Computed values

Task: estimate the r2SCAN+rVV10 result for the band of the Si-H stretch of SiH bonded to Hf and two O (one mode per cell) at the reacting site after the step O-H* + SiH3(NSi2H6) → O-SiH3* + disilazane on hydroxylated monoclinic HfO2(-111), with 2.3 terminal OH and 2.3 bridging OH per nm² (1.3 nm² cell) (remark: the product may have lower forms).
Answer: mean length of the stretching bonds 1.482 Å and Cartesian force constant between the bond's two atoms (along the bond) 16.6 eV/Å²

Q: What does r2SCAN+rVV10 give for the band of the Si-O stretch of OH bonded to Hf and Si (mixed with the torsion of OH bonded to Si; 2 modes per cell) at the reacting site before the step O-H* + O-Hf(OH)3* → (O)2Hf(OH)2* + H2O (earlier: HfCl4 binds at O-H and loses Cl as HCl, then H2O replaces the grafted group's Cl with OH, releasing HCl (three times)) on a-SiO2 (4.1 OH/nm²) (A_cell = 1.5 nm²) (remark: one small patch, and a learned potential made the glass)?
A: The mean length of the stretching bonds is 1.643 Å, the Cartesian force constant between the bond's two atoms (along the bond) is 23.2 eV/Å² and the share of the named motion in the band is 43 %.